* CdAlGaS4 in No. 3: PBE shortest distance from Cd to its first shell of neighbours 2.568 Å, longest distance from Cd to its first shell of neighbours 2.570 Å
* NaLaZn2Cd2P4 in No. 6: PBEsol shortest distance from Cd to its first shell of neighbours 2.527 Å, longest distance from Cd to its first shell of neighbours 2.619 Å